DFT results

Sc$_{2}$HfO$_{5}$ (#63), gap: G0W0, wavelength: 355, thickness: 500 by r²SCAN with independent particles and G0W0's gap, at 355 nm -> n at 355 nm (for ħω < direct E$_{g}$) 1.93, refractive-index anisotropy Δn at 355 nm (when below the direct energy gap) 0.035